Simulation summary

| compound | symmetry | functional | result |
|---|---|---|---|
| Ba₂AuBi₅ | I4mm | r2SCAN+rVV10 | unscreened Drude ħω_p 4.52 eV; minimum principal-axis bare plasma energy ħω_p,min 3.29 eV; lowest plasmon energy 10.38 eV; localised surface plasmon Q factor (−ε1/ε2) for 633 nm light 0.72; opaque-surface solar absorptance α_sol 34 %; daylight transmission at 10 nm thickness 35 % |
| Rb2PH | Pnma | r2SCAN+rVV10 shifted to the HSE06 gap | na(589 nm) 2.18; RI at 589 nm (along b) 2.30; nc(589 nm) 2.10 |
| PtAuCl4 | P-1 | r2SCAN+rVV10 | effective mass of holes in the a direction 0.45 mₑ; mh* (17° from c*) 10 mₑ; hole mass mh at 23 degrees from [11̄0] 32 mₑ |
| PbDyAgCl₆ | P3̄1c | r2SCAN+rVV10 | Dy–Cl nearest-neighbor distance 2.64 angstrom; Ag–Cl nearest-neighbor distance 2.73 angstrom; Pb–Cl nearest-neighbor distance 2.88 angstrom |
| Ba₂TiS₄ | P2₁/c | r2SCAN+rVV10 | electron DOS effective mass 3.0 mₑ; conduction-band effective DOS at 300 K 1.3e+20 per cm³; energy of the next conduction band above the lowest one 0.00 eV; mh 3.0 mₑ; hole density-of-states effective mass 7.5 mₑ; Nv at 300 K 5.2e+20 per cm³ |
| Ag₃AlF₆ | P2₁/c | DFT-r2SCAN | ΔHf -2.26 eV/atom |
| SrMn2C2 | I4/mmm | DFT-r2SCAN | Sr 4d partial density of states at the Fermi level per eV per Sr atom 0.14; Mn 3d partial density of states at the Fermi level per eV per Mn atom 0.45; C 2p partial density of states at the Fermi level per eV per C atom 0.096 |
| Ca₂EuIrO₆ | R3̄ | DFT-r2SCAN | density of states at the Fermi level with spin-orbit coupling 0.30 per eV per atom |